First-principles data

Crystal & Space group & Theory & Result \\
\hline
orthorhombic Cu3ScO3 & Pnna, no. 52 & r²SCAN+rVV10 & calculated least direct gap 1.43 eV \\
Ca2AlAsO6 & P21/c & HSE06 & calculated band gap 4.66 eV \\